When a neutral La vacancy in Mg6LaIn2 (P4/mmm) (36-atom cell) is calculated with GGA-PBEsol, the average DOS within approximately ±0.4 eV of the Fermi level is 0.448 states/eV per atom.
When a neutral S vacancy (4-fold site) in In3S4 (P-1) (35-atom cell) is calculated with HSE, the average DOS within approximately ±0.4 eV of the Fermi level is 0.113 states/eV per atom.
When Ga2SeS4 (I4/m) is calculated with HLE17, the effective mass of electrons is 0.50 mₑ.
When a Cl_{S} center (site 3 of 3) in Ca₆S₅ (C2/m) (1 out of 15) is calculated with r²SCAN, the substitutional energy is 1.00 eV.
We ran r²SCAN on TiSe₂S (P2₁/m) (remark: doubtful: it includes the strain energy of another functional's geometry) and found that its mixing enthalpy with respect to P21/m TiS₃ and P21/m TiSe₃ is 7.931 meV/atom.
When Ca₆Cu₂PdAu₃ (Cmmm) is calculated with SevenNet-0 (machine-learned potential), the shear modulus (VRH average) is 18.05 GPa, the VRH Young's modulus is 48.00 GPa, the highest Gamma-point phonon wavenumber of the calculated cell is 194.3 cm⁻¹, the mixing enthalpy with respect to P4/mmm Ca₂PdAu and P4/mmm Ca₂CuAu is -4.249 meV/atom, the polycrystalline Poisson's ratio ν (Hill average) is 0.330 and the longitudinal sound velocity vl (polycrystalline) is 3.353 km s⁻¹.
When Cd substituting for Au in BaAuGe (P213) (1 in 8) is calculated with GGA-PBEsol, the average DOS within approximately ±0.4 eV of the Fermi level is 0.471 states/eV per atom.
When a (010)-oriented surface of TlInF₃ (C2/m) (thickness t = 8.7 Å) is calculated with HSE, the valence band maximum below the vacuum level is 6.04 eV.